LAK on r²SCAN geometries run on In-site-doped InGaZnO4 (R3m, Nb/(Nb + In) = 6.25 at.%, N_Nb = 7.7×10²⁰ cm⁻³), layered crystal, Ga and Zn never sharing a layer, neutral dopant supercell, cell not relaxed after doping (undoped r2SCAN lattice), 3m site, no spin-orbit (remark: not checked against measurements; another form is close in energy, and other methods may prefer it) finished: average energy of the next-to-lowest majority-spin Nb d band within the conduction band, from the valence band edge = 3.33 eV, lower edge of the second-lowest majority-spin Nb d resonance in the conduction band relative to the valence band maximum = 3.31 eV, second-lowest majority-spin Nb d CB-level top, E − E_VBM = 3.34 eV, filling of the second-lowest majority-channel Nb d resonance in the conduction band = 0.0 %, fraction of the second-lowest majority-spin Nb d conduction-band state localized on Nb = 75 %